First-principles data

Sc2VC2 (space group C2/c, #15) by MACE-MPA-0 (machine-learned potential) → lowest optical phonon at the zone centre (negative if imaginary) 125.6 cm⁻¹
HfTiSi2S8 (space group I-4m2, #119) by TASK (remark: doubtful) → electron effective mass 2.21 m_e
RbLiHgTe (space group F-43m, #216) by DFT-r2SCAN → formation energy -0.70 eV/atom
Pt (space group P63/mmc) by DFT (LDA) (remark: doubtful: it includes the strain energy of another functional's geometry) → energy relative to the fcc structure 31.39 meV/atom
Sr2ScNbO6 (space group Fm-3m, #225) by BEEF-vdW (remark: doubtful) → hole mass (harmonic mean over directions) 1.376 m_e
ordered Sn0.25Si0.75 (space group Cmcm, #63), -0.75% (100) biaxial strain by AM05 (remark: doubtful) → energy relative to the unstrained cell 0.931 meV/atom
ordered InAs0.8Sb0.2 (space group I-4m2, #119) by GFN1-xTB (tight binding) → volume 29.4 Å³/atom
ZrSn (space group P4/mmm, #123) by DFT-PBEsol → formation energy -0.50 eV/atom
InGa2Sb2As (space group Imm2, #44) by PET-OMAD-S (machine-learned potential) → elastic Debye temperature 232.4 K
SrAl2C2 (space group P-3m1) by AFQMC → cohesive energy 5.013 eV/atom
CsRbLiAlH6 (space group P3m1, #156) by WC (remark: doubtful: it includes the strain energy of another functional's geometry) → energy of mixing from Rb2LiAlH6 and Cs2LiAlH6 in the P-3m1 structure 2.635 meV/atom
AcLuSe3 (space group Cmcm, #63) by DFT-PBEsol (remark: doubtful) → static dielectric constant 18.6
Tl4SbBi3 (space group P-43m) by DFT-HSE06 → formation energy 0.14 eV/atom
BaPdZn3 (space group I4mm, #107) by PET-OMAD-S (machine-learned potential) (remark: without LO-TO splitting) → highest zone-center phonon 160 cm-1
Zn2SCl2 (space group P-3m1, #164) by optB88-vdW → formation energy -1.09 eV/atom
V2Ta3 (space group R-3m) by MACE-MPA-0 (machine-learned potential) (remark: without LO-TO splitting) → highest zone-center phonon 177 cm-1